Calculated properties

According to PBEsol on HSE06 geometries, an O vacancy with added F (charge +1; 0.3 Å into the amorphous InGaZn4O7 from the interface; nearest its centre are F at 0.0 Å, Ga at 1.9 Å and Hf at 2.1 Å) in a stack of amorphous HfO2 on amorphous InGaZn4O7 (remark: atoms' shifts narrowly missed their lab check; one small model of the interface) has an initial-state contribution to the defect-induced Ga 2p binding-energy shift of an atom 1.9 Å from the defect's center of 0.52 eV, an initial-state contribution to the defect-induced Hf 4f binding-energy shift of an atom 2.1 Å from the defect's center of 0.39 eV, an initial-state contribution to the defect-induced Zn 2p binding-energy shift of an atom 2.6 Å from the defect's center of 0.11 eV, an initial-state contribution to the defect-induced O 1s binding-energy shift of an atom 2.7 Å from the defect's center of 0.47 eV, a mean initial-state O 1s core-electron binding energy shift (ΔCEBE) induced by the defect on 2 atoms lying 2.8 Å from its centre, the lower in value of 2 classes at that radius of 0.17 eV and a change in O 1s binding energy on introducing the defect (initial-state model, single atom, higher in value of 2 kinds of site 2.8 Å from the defect centre) of 0.27 eV.